Calculated properties

Crystal; System; Method; Remark; Result
amorphous hydrogenated silicon carbonitride (a-SiCN:H) containing 39 at.% hydrogen (Si36N22C28H54 model); reaction Si-CH3 + H2 → Si-H + CH4 of one molecule with one Si-CH3 bond, attack at the Si of one SiN2C2 unit, 1.87 Å bond taken as typical, leaving C attached to 3 H and 1 Si at 107°, 111° and 115° to this bond; PBE0-D3(BJ) on r2SCAN+rVV10 geometries; "the same calculation in r2SCAN+rVV10 missed its lab check on reaction energies; the glass is a bond-switching model"; reaction energy (from the free gas and the empty glass, with the by-product removed to the gas, negative if favourable) -0.20 eV
splitting of adsorbed Al(N(CH3)2)Br2 into surface-bound Al(N(CH3)2)Br and one bromine adatom on the Al/Sc-terminated (111) face of Al3Sc; -; rev-vdW-DF2; this method puts whole depositions too far uphill; reaction energy (each species adsorbed separately) -0.19 eV